Q: What does transition-state theory on r2SCAN+rVV10 (no better than guessing on published processes) give for the initial uptake of tetrakis(ethylmethylamido)hafnium after the inhibitor bis(dimethylamino)dimethylsilane (100 Pa; a full layer wherever it stays) on bare W(110) versus amorphous SiO2 with 4.1 OH per nm² (precursor at 10 Pa) (remark: this method missed its lab check on sticking probabilities; first steps on ideal surfaces, not a film's selectivity; one patch of a glass that a learned potential made; the slab has a lower form; this approach missed its lab check on selectivity; uptake on SiO2 is rough; uptake on W(110) may be too high)?
A: The log10 of the uptake rate on W(110) over that on SiO2 (150 °C) is -6.2, the log10 of the uptake rate on W(110) over that on SiO2 (250 °C) is -4.9 and the log10 of the uptake rate on W(110) over that on SiO2 (350 °C) is -4.0.

Task: estimate the r2SCAN-D4//PBE0-D3(BJ) result for the gas-phase reaction Co(CF3)(CO)4 → Co(CO)4 + CF3.
Answer: bond dissociation enthalpy at 298 K 203.3 kJ/mol

Q: What does RPBE-D3//r2SCAN+rVV10 give for NF3/Si0.5Ge0.5(100)-p(2×2), bare surface, buckled dimers (adsorbed as the whole molecule, 0.82 per square nanometre) (remark: the same calculation in r2SCAN+rVV10 missed its lab check; one random arrangement of the alloy; at best metastable, as a reacted form is lower in r2SCAN+rVV10)?
A: The adsorption energy (negative if bound) is 0.02 eV.

Task: estimate the r²SCAN result for an interstitial Li solute atom in hydrogenated amorphous silicon carbonitride SiCN:H (39% H) (total charge +1, sample mean over the set of cells) (remark: the glass is a bond-switching model).
Answer: Bader charge of Li (at the start of migration) 0.90 e, net spin moment (at the start of migration) 0 μB, distance from Li to its nearest atom (at the start of migration) 2.00 Å and strain energy of the glass (at the start of migration) 0.48 eV

Q: What does optB88-vdW//r2SCAN+rVV10 give for the reaction SiH3(nBu) → SiH2(nBu)* + H* (SiH3(nBu) = butylsilane) on clean TiN(100) (1.16 nm² of surface per supercell) (remark: not checked against measurements)?
A: The reaction energy (from the separated reactants to the adsorbed products) is -0.51 eV.

Task: estimate the binary-encounter-Bethe (BEB) theory on Hartree-Fock orbitals with an ωB97M-V threshold result for gaseous RuH2(PF3)2 (name: dihydridobis(trifluorophosphine)ruthenium) (remark: not checked against measurements; Hartree-Fock's electronic state may differ from DFT's).
Answer: total electron-impact ionization cross section at 10 eV 0.122 Å², total electron-impact ionization cross section at 12 eV 0.423 Å², total electron-impact ionization cross section at 15 eV 1.51 Å², total electron-impact ionization cross section at 20 eV 3.64 Å², total electron-impact ionization cross section at 30 eV 8.38 Å² and total electron-impact ionization cross section at 50 eV 13.3 Å²

Task: estimate the r2SCAN-D4//ωB97X-D3(BJ) result for gaseous SbH2(NH2) (name: amidodihydridoantimony) (remark: not checked against measurements).
Answer: vertical ionization energy 9.34 eV and adiabatic ionization energy 8.39 eV

Task: estimate the transition-state theory on RPBE//r2SCAN+rVV10 result for the reaction SiH2(g) + CH3* → CH2(SiH3)* (insertion in a surface bond) at a surface C atom at a step's edge on stepped 4H-SiC(0001) surface with bilayer steps, H-terminated except at the reaction site (H bonded to a neighbouring C, A = 2.62 nm² per cell) (remark: not checked against measurements; a structure isn't fully relaxed).
Answer: log10 of the rate of crossing the barrier in s⁻¹ (from the gas at 1 Torr, per free site, 1100 °C) -0.3, log10 of the rate of crossing the barrier in s⁻¹ (from the gas at 1 Torr, per free site, 1350 °C) 0.2 and log10 of the rate of crossing the barrier in s⁻¹ (from the gas at 1 Torr, per free site, 1600 °C) 0.7

Q: What does transition-state theory on HSE06-D3(BJ)//r2SCAN+rVV10 give for the reaction O-H* + Mo(PhEt)2 → O-Mo(PhEt)(PhEt·H)* (Mo(PhEt)2 = bis(ethylbenzene)molybdenum) at a full inhibitor layer of butylphosphonic acid (bound by BuPO3H2 + OH* → PC4H10O3* + H2O; 3.4 per nm²), less one molecule per cell, on a-SiO2 slab with 4.1 surface OH per nm² (1.45 nm² slab cell, gas phase at 10 Pa) (remark: not checked against measurements; a spectator ligand has slipped on or left its metal; an unconfirmed saddle; one patch of a glass that a learned potential made; the slab has a lower form; with estimated vibrations)?
A: The Arrhenius activation energy of the reaction from the adsorbed state (250 °C) is 3.25 eV, the log10 of the rate constant of the reaction from the adsorbed state in s⁻¹ (250 °C) is -18.5, the log10 of the reverse rate constant in s⁻¹ (250 °C) is -5.4 and the log10 of the reaction probability per collision (250 °C) is -29.0.

Task: estimate the ωB97M-V//ωB97X-D3(BJ) result for the gas-phase dissociative ionization e⁻ + BEt2Cl → BEtCl + C2H5⁺ + 2 e⁻ (remark: not checked against measurements).
Answer: thermochemical threshold energy at 0 K 12.40 eV

Task: estimate the HSE result for C on O's site in beta-Ga2O3 [C2/m] (charge +3, spin 1/2, on the O site with 3 Ga at a mean 1.91 Å, about C1 symmetry, nucleus: O with 1 C at 1.40 Å and 2 Ga at 1.95 to 2.04 Å, 1.4 Å from the atom with the most spin) (remark: this charge is never the stable one).
Answer: isotropic ¹⁷O hyperfine coupling a -24.1 MHz, axial ¹⁷O hyperfine coupling b (A∥ = a + 2b) -17.1 MHz, quadrupole coupling eQVzz/h of ¹⁷O 8.33 MHz, field-gradient asymmetry η 0.74, net spin on the atom (in its Voronoi cell) 0.095 electrons and net s spin on the atom (in its PAW sphere) 0.003 electrons

Q: What does optB88-vdW//rev-vdW-DF2 give for the reaction CH2CHCHCO* + O* → CHCHCHCO* + OH* on Rh(111) (remark: not checked against measurements)?
A: The reaction energy (each species adsorbed separately) is 0.44 eV.

Task: estimate the HSE06-D3(BJ)//r2SCAN+rVV10 result for the reaction O-H* + BCl3 → O-BCl2* + HCl on amorphous Si2N2O with 1.7 NH2, 3.4 OH and 3.4 NH per nm² (1.18 nm² cell) (remark: not checked against measurements; its edge-sharing tetrahedra may be unusually reactive; one patch of a glass that a learned potential made; the adsorbed by-product has given its proton to another atom; the slab has a lower form).
Answer: reaction energy (from the separated reactants to the adsorbed products) -1.60 eV and desorption energy of the gaseous product 0.72 eV

Q: What does r2SCAN+rVV10 give for the reaction Ru(EtCp)2 → C14H17Ru* + H* (by C-H scission; Ru(EtCp)2 = bis(ethylcyclopentadienyl)ruthenium) at a full inhibitor layer of bis(dimethylamino)dimethylsilane (bound by SiMe2(NMe2)2 → SiC6H17N2* + ½ H2; 2.0 per nm²), less one molecule per cell, on clean molybdenum (110) surface (1.54 nm² of surface per supercell) (remark: an unconfirmed saddle; the inhibitors move aside, over an unknown barrier)?
A: The Bader charge of the reacting Mo atom at the transition state is 0.23 e, the Bader charge of the reacting C atom at the transition state is -0.44 e and the Bader charge of the reacting H atom at the transition state is -0.15 e.

Q: What does ωB97M-V//ωB97X-D3(BJ) give for the gas-phase dissociation InCl3(NH3)⁺ → InCl2(NH3) + Cl⁺ (remark: not checked against measurements)?
A: The dissociation energy at 0 K is 6.85 eV.

Task: estimate the CCSD(T)//ωB97X-D3(BJ) result for the gas-phase dissociation Te(SiMe3)2 → Te(SiMe3) + SiMe3 (remark: not checked against measurements).
Answer: bond dissociation energy at 0 K 2.95 eV